Computed values

At the SevenNet-0 (machine-learned potential) level, hafnium titanium tungsten nitride (HfTi2WN4) (Pmm2) shows a lowest optical phonon at the zone centre (negative if imaginary) of 90.17 cm⁻¹.